| Formula | Theory | Remark | Defect formation energy [eV] |
|---|---|---|---|
| fourfold vacancy beside Sc in HfO2 at Δμ(O) = −1 eV | VASP (PBEsol, Makov-Payne) | Fermi level 2 eV below the conduction edge | 3.42 |